Calculated properties

Within r²SCAN, Ga$_7$P$_4$Sb$_3$ (No. 160) is found to have a minimum optical phonon frequency ω$_{min}$ at the Γ point (imaginary modes negative) of 32.83 cm⁻¹.